Compound & Space group & Case & Functional & Remark & Result \\
\hline
irarsite (IrAsS) & P2$_{1}$3 & wavelength: 405, thickness: 2000, diameter: 20, bias: 3, gap: HSE06, bands: semilocal & HSE06, with r2SCAN's spin-orbit correction & - & theoretical photodiode E$_{g}$ 2.34 eV \\
Rb3Ag2F6 & C2/c & - & r²SCAN & - & rigidity modulus 14 GPa; Young's modulus E 37 GPa \\
WSi (tungsten silicide) & P4/nmm & - & r²SCAN & - & E$_{form}$ -0.2 eV per atom \\
tavorite vanadium fluorophosphate & - & - & r²SCAN & - & K$_{0}$ 80 GPa \\
Cr2TiO8 & Pnnm & temperature: 300 & Boltzmann equation in PET-MAD, on a structure that the potential relaxed and DFT didn't & - & coherence (tunnelling) conductivity normalised to total κ$_{L}$ at room temperature (BTE, MLIP force constants) 39.42 %; proportion of heat-carrying phonon scattering due to 4-phonon interactions at room temperature (Peierls-Boltzmann equation, machine-learning force field) 22.7 %; κ-weighted median phonon MFP (MLIP, BTE, 300 K) 1.9 nm; lattice thermal conductivity along the a axis at room temperature from the Boltzmann transport equation with a machine learning interatomic potential 1.09 W m-1 K-1; κ$_{L}$ along b at room temperature (BTE, MLIP) 1.48 W m-1 K-1; c-axis lattice thermal conductivity at room temperature from the Boltzmann transport equation with a machine-learned potential 2.01 W m-1 K-1 \\
CaScO(BO$_{3}$) & Pnma & temperature: 300 & HSE & - & largest principal value of the lattice thermal conductivity tensor at room temperature (HSE06, phonon BTE) 4.17 W m-1 K-1; κ$_{L}$,avg (300 K, isotopically pure, BTE, HSE06) 3.28 W m-1 K-1; four-phonon scattering fraction for heat-carrying phonons at room temperature (BTE, HSE06) 14.1 %; phonon mean free path at 50% cumulative lattice thermal conductivity at room temperature (BTE, HSE06) 7.9 nm; κ$_{L}$ along a at room temperature (HSE06, BTE) 2.42 W m-1 K-1; κ$_{lat}$ along the b axis at room temperature from the phonon Boltzmann equation in HSE06 4.17 W m-1 K-1 \\
Rb$_{2}$MnCl$_{6}$ (rubidium manganese chloride) & Fm$\bar{3}$m & - & r²SCAN & without scattering by spins & κ$_{ph}$,a (300 K, r2SCAN BTE) 0.76 W m-1 K-1; r2SCAN lattice thermal conductivity κ$_{L}$ in the b direction at room temperature from the phonon Boltzmann equation 0.76 W m-1 K-1; κ$_{L}$ along c at room temperature (r2SCAN-BTE) 0.76 W m-1 K-1; average lattice thermal conductivity κ$_{L}$ at room temperature without isotope scattering (Boltzmann transport equation, r2SCAN) 0.76 W m-1 K-1; largest principal value of the r2SCAN BTE lattice thermal conductivity tensor at room temperature 0.76 W m-1 K-1 \\
Rb$_{3}$DyV$_{2}$O$_{8}$ (rubidium dysprosium vanadium oxide) & P$\bar{3}$m1 & - & r²SCAN & - & wavenumber of the softest optical phonon 30 cm^-1; Reststrahlen band width (Re ε < 0) within 770–1250 cm⁻¹ 43.3 cm^-1 \\
Cu2MgSiTe4 & I-42m & - & DD-RSH-CAM with spin-orbit coupling & - & theoretical smallest vertical gap relative to the band gap E$_{g}$, both from DD-RSH-CAM 0.11 eV \\
TaGe (tantalum germanide) & P2$_{1}$3 & - & GGA-PBEsol & - & K$_{0}$ 190 GPa \\
cubic beryllium nitride & - & - & r2SCAN+rVV10 & - & K$_{0}$ 228 GPa \\
Ca3CdO4 & Imm2 & - & HSE & - & theoretical lowest direct bandgap 3.72 eV; mass density 3.83 g/cc; ΔE vs. competing phases 64 meV atom⁻¹ \\
Ni$_{6}$Al$_{2}$B (nickel aluminum boride) & Fm$\bar{3}$m & - & r²SCAN & - & mass density 7.24 g/cc; ΔE vs. competing phases 13 meV atom⁻¹; atomization energy per atom 5.04 eV per atom; total DOS at the Fermi energy 0.53 per eV per atom \\
Sr-Au compound Sr$_{3}$Au$_{2}$ & R$\bar{3}$ & - & r²SCAN & - & rms electron velocity at the Fermi level 3.50 10⁵ m/s; ħω_p,a 2.03 eV; plasma frequency along the b axis 2.03 eV; ħω_p,c 2.71 eV \\
CaIrIn4 & Pmma & - & r²SCAN & - & rms electron velocity at the Fermi level 7.36 10⁵ m/s; ħω_p,a 2.97 eV; plasma frequency along the b axis 4.30 eV; ħω_p,c 3.20 eV \\
Pr$_{3}$GeN & Pm$\bar{3}$m & - & r2SCAN+rVV10 & 4f moments left out & net spin moment 0.0 Bohr magnetons per atom \\
In$_{3}$Te (indium telluride) & Imma & - & r2SCAN+rVV10, with independent particles & - & film k at 193 nm 1.97; film RI at 193 nm 0.70 \\
Mg$_{5}$Pd$_{10}$Si$_{16}$ (magnesium palladium silicide) & F$\bar{4}$3m & - & r²SCAN & - & E$_{form}$ -0.4 eV per atom \\
BaCu$_{2}$O$_{2}$ (barium copper oxide) & I4$_{1}$/amd & - & Boltzmann equation in the hybrid HSE06 & - & coherence (tunnelling) conductivity normalised to total κ$_{L}$ at room temperature (HSE06 + BTE) 13.10 %; ratio of maximum to minimum directional lattice thermal conductivity at room temperature from the Boltzmann transport equation with HSE06 1.54; HSE06 Boltzmann-transport lattice thermal conductivity κ$_{l}$ along the poorest-conducting direction at room temperature 1.81 W m-1 K-1; mean relative phonon linewidth at room temperature (BTE, HSE06) 4.96 %; directionally averaged HSE06 κ$_{L}$ at room temperature 2.5 W m-1 K-1 \\
Ca$_{4}$CoO$_{6}$ (calcium cobalt oxide) & R$\bar{3}$c & - & r2SCAN+U & - & maximum on-site magnetic moment 1.06 μ_B; μ$_{0M}$ 0.00 T; energy of the lowest non-ferromagnetic order relative to the ferromagnetic state -1 meV per magnetic atom \\
ZrNb$_{2}$C$_{2}$ (zirconium niobium carbide) & R$\bar{3}$m & spin-orbit: if heavy & r²SCAN & - & line resistivity at 8 nm linewidth and 300 K (square cross-section, r2SCAN with any spin-orbit coupling correction) 42.0 μΩ cm \\
Sc$_{5}$SnTe$_{5}$ (scandium tin telluride) & C2/m & - & r2SCAN+rVV10 & - & E$_{form}$ -1.3 eV per atom \\
Li$_{4}$BaP$_{2}$ (lithium barium phosphide) & R$\bar{3}$m & - & r²SCAN & - & mass density 2.80 g/cc; ΔE vs. competing phases -12 meV atom⁻¹; atomization energy per atom 3.10 eV per atom \\
BaCaMgP$_{2}$ (barium calcium magnesium phosphide) & P3m1 & temperature: 300 & r²SCAN & - & κ$_{L}$ along c at room temperature (r2SCAN-BTE) 2.51 W m-1 K-1 \\